Simulation summary

| crystal | symmetry | case | theory | average nearest-neighbor distance ⟨d_NN⟩ [angstrom] | slab thickness between the outermost nuclei [angstrom] | minimum atomic pair distance r_min [angstrom] |
|---|---|---|---|---|---|---|
| CrF2 | P21/c | (001) surface, 7.1 Å film | GGA-PBEsol | 1.965 | 6.468 | 1.942 |